DFT results

F1 Na3 Te1 (space group Pm-3m, #221) ((001) biaxial strain, ε = -2.4%) was studied in HSE12+SOC, where its calculated minimum direct energy gap equals 3.588 eV, its strain energy equals 5.474 meV/atom and its average of the two in-plane principal stresses (tension taken as positive) equals -1.879 GPa.
Cl1 Cs2 Hg1 (space group Cmcm, #63) was studied in PET-OMat-S (machine-learned potential), where its cell volume per atom equals 49.7 Å3/atom.